Calculated properties

formula; symmetry; system; functional; remark; result
TiMo5N6; C2/m; -; PET-OMAD-S (machine-learned potential); without LO-TO splitting; top zone-centre optical mode 630 cm-1
PtNiTe2; R3m; +1.5% biaxial strain in the (0001) plane; DFT (LDA); -; volume per atom 21 Å^3/atom
CdZnO2; P3m1; ε_biax = +2.25% in the (0001) plane, all other strains zero; DFT (PBE); -; "E(ε) − E(0) 9.109 meV per atom; average in-plane stress (tensile positive) 4.473 GPa"
Ga3AlO6; R3; uniaxially strained by -0.75% along [0001]; DFT (PBEsol); -; average transverse strain 0.172 %